Calculated properties

Formula & System & Functional & Remark & Result \\
\hline
polar orthorhombic (Pca21) ZrO$_{2}$ with Mg on 6.25% of the cation sites and Nb on 12.5% of the cation sites & 0 GPa, one Zr$_{26}$Nb$_{4}$Mg$_{2}$O$_{64}$ quasirandom supercell, lowest of the unconstrained ferroelectric switching paths found, 32 formula units & HSE06 on r2SCAN+rVV10 geometries & - & computed band gap (at the transition state) 4.61 eV \\
combined attack of HF and H$_{3}$O⁺ on a Ge(OGeH$_{3}$)(OH)$_{2}$-OGeH$_{3}$ cluster representing GeO$_{2}$ with Ge–O bond rupture in aqueous medium & 3 extra explicit H2O, [preassociated etchant] = 1 M, associative mechanism & LC-ωPBE-D3(BJ)/SMD//B3LYP-D4 & this method missed its lab check; the change with temperature is unreliable & log10 of the per-bond transition state theory rate in s⁻¹ at 80 °C with 1 M preformed etchant complex 5.9 \\